| Formula | Space group | Method | First-stage gravimetric Cu uptake capacity [%] |
|---|---|---|---|
| Ta2N3Cl | Fmmm | r2SCAN | 14.5 |